Computed values

CoTi4S8 (C2/m, monoclinic) by r2SCAN meta-GGA => volume 17.7 Å³/atom
BaAu2Sn2 (100) surface (P4/nmm, tetragonal), BaAu2Sn2 termination above BaAu2Sn2 by r2SCAN meta-GGA => half the trace of the surface stress tensor (tensile positive) 1.5 N/m
Nb1.5V1.5B4 (Immm, orthorhombic), random alloy by r2SCAN meta-GGA => volume 9.5 Å³/atom
Heusler Co2MnSn (111) surface, a half layer of Mn termination above Co by r2SCAN meta-GGA => half the trace of the surface stress tensor (tensile positive) -0.7 N/m
Y2MgZn4 (001) surface (C2/m, monoclinic), Mg termination above Y and, on the other side, Y termination above Zn by r2SCAN meta-GGA => surface energy γ̄ (mean of top and bottom surfaces) 1.06 J/m2, average isotropic surface stress (positive = tensile) 0.9 N/m
TiO2(B) (C2/m) by r2SCAN meta-GGA => ΔHf -3.33 eV per atom [observed: TiO2 (phase not stated): formation enthalpy -912 kJ/mol, or -3.15 eV/atom (rhombic form)]
NiAuF (Cmc21), (021) surface, ending in F over Ni and, on the other side, ending in Au over Au and Ni by r2SCAN meta-GGA => surface energy γ̄ (mean of top and bottom surfaces) 0.69 J/m2, average isotropic surface stress (positive = tensile) 0.7 N/m
HgRh2Se4 (Fd-3m, cubic), La_Hg defect by r²SCAN with HSE06 band edges (remark: further charges may be stable) => (+/0) charge transition level above the VBM 0.94 eV, (+/0) charge transition level below the CBM 0.01 eV
ferrobustamite (Ca5FeSi6O18), (001) slab, Si termination above 2 O by r²SCAN+U => outward displacement of the outermost Si atoms relative to the slab centre -0.78 angstrom
Bi2O2(SO4) (C2/c, monoclinic), H_i defect by r²SCAN with HSE06 band edges => (+/−) charge transition level above the VBM 3.20 eV, (+/−) charge transition level below the CBM 0.84 eV
Mg2SnSiAs4 (I-4, tetragonal), Sb_Sn defect by HSE06 hybrid DFT => (+/0) charge transition level above the VBM 1.46 eV, (+/0) charge transition level below the CBM 0.43 eV, (0/−) charge transition level above the VBM 1.80 eV, (0/−) charge transition level below the CBM 0.09 eV
CaMg3SiN4 (I41/a, tetragonal), O_N defect, frac. coords [0.09, 0.42, 0.18], Wyckoff symbol 16f by r²SCAN with HSE06 band edges => PL band width W(300 K) for hole capture by the 0 state 0.68 eV
Ti5Si3B (P63/mcm), (10-11) surface, ending in TiSi over TiSi and TiSi and, on the other side, ending in Ti2B over TiSi by r2SCAN meta-GGA => surface energy γ̄ (mean of top and bottom surfaces) 2.44 J/m2, average isotropic surface stress (positive = tensile) 1.3 N/m
C14H13N5O5 (P-1, triclinic), Cl_O defect, 2i site, fractional coordinates 0.38, 0.73, 0.93, in equilibrium with the competing phases the host would decompose into by r²SCAN+rVV10 with HSE06 band edges => E_form at the VBM (q = +1) 0.21 eV, E_form at the VBM (q = 0) 1.10 eV, E_form at the VBM (q = -1) 2.86 eV
orthorhombic SiP (Cmc21), Ge on P's site, site 4a at 0 0.0 0.64 by r²SCAN+rVV10 with HSE06 band edges => unpaired electron number in the q = 0 state 1, unpaired electron number in the q = -1 state 0.00
half-Heusler ScPdSb (110) surface (F-43m, cubic), ScPdSb termination above ScPdSb, from the bulk band edges by r2SCAN meta-GGA => electron affinity (EA) 3.62 eV